DFT results

Crystal  Symmetry  System  Functional  Remark  Result
Ni5PdPtFe  Amm2, #38  point defect Ga_Pt, 1 in every 4 substituted  DFT (r2SCAN)  -  electronic density of states near the Fermi level (within about 0.4 eV) 0.856 states/eV per atom; net spin magnetic moment per cell 28.99 μB; largest atomic spin magnetic moment 3.306 μB
SnPdPtRh  Pmmm, #47  point defect Pd_Pt^0, 32 atoms/cell  DFT (r2SCAN)  -  electronic density of states near the Fermi level (within about 0.4 eV) 0.755 states/eV per atom
Zr4Sc  C2/m, #12  -  hybrid DFT (HSE06)  -  electronic density of states near the Fermi level (within about 0.4 eV) 1.151 states/eV per atom
Pd3Au4Cu  C2/m  neutral Au vacancy (next to 4 Au, 3 Cu and 5 Pd), 32-atom cell  DFT (r2SCAN)  doubtful: the average over energy may be far from the value at the Fermi level itself, and can even change the other way  electronic density of states near the Fermi level (within about 0.4 eV) 0.535 states/eV per atom
WVN2  P3m1, #156  point defect Ni_V (site 3 of 3), 1 in every 12 substituted  DFT (PBEsol)  -  electronic density of states near the Fermi level (within about 0.4 eV) 0.458 states/eV per atom
Ti3Pd5  P4/mmm  Be substituting for Pd (next to 2 Pd and 8 Ti), 20% Be  LDA+SOC  -  electronic density of states near the Fermi level (within about 0.4 eV) 0.566 states/eV per atom
Sn2Si5C4Ge3  Cm, #8  point defect P_Ge (next to 4 Si), dopant: P, 11.1%  HISS  -  electronic density of states near the Fermi level (within about 0.4 eV) 0.109 states/eV per atom
Ti19MnGe14  P312  -  DFT (PBEsol)  -  electronic density of states near the Fermi level (within about 0.4 eV) 0.709 states/eV per atom; spin polarisation in the vicinity of the Fermi level 2.73 %; largest atomic spin magnetic moment 1.734 μB
CuCr2Se4  I41/amd  Ga substituting for Cu, 1 in 4  DFT (LDA)  -  electronic density of states near the Fermi level (within about 0.4 eV) 0.290 states/eV per atom; spin polarisation in the vicinity of the Fermi level 70.73 %; net spin magnetic moment per cell 22.08 μB; largest atomic spin magnetic moment 3.148 μB
Ti6ZrN7  R-3m, #166  point defect F_N (site 1 of 4), dopant: F, 4.76%  DFT (PBEsol)  -  electronic density of states near the Fermi level (within about 0.4 eV) 0.403 states/eV per atom
Zn5AuPdY  C2/m, #12  -  DFT (r2SCAN)  -  electronic density of states near the Fermi level (within about 0.4 eV) 0.344 states/eV per atom
InCuAg4  Cm, #8  -  r²SCAN+D3(BJ)-ATM  -  electronic density of states near the Fermi level (within about 0.4 eV) 0.271 states/eV per atom
Ge2MnSe4  R-3m, #166  -  rVV10  -  electronic density of states near the Fermi level (within about 0.4 eV) 0.486 states/eV per atom; largest atomic spin magnetic moment 3.098 μB
Bi2Te3-type In2Te3  R-3m  Se substituting for Te (6-fold site), 1 in 21  DFT (LDA)  -  electronic density of states near the Fermi level (within about 0.4 eV) 0.386 states/eV per atom
Bi2InTe4  R-3m, #166  point defect Bi_i^0, 28 atoms/cell  rVV10  -  electronic density of states near the Fermi level (within about 0.4 eV) 0.282 states/eV per atom
ScLa3Mg4  P4/mmm, #123  -  MS-B86bl  -  electronic density of states near the Fermi level (within about 0.4 eV) 1.053 states/eV per atom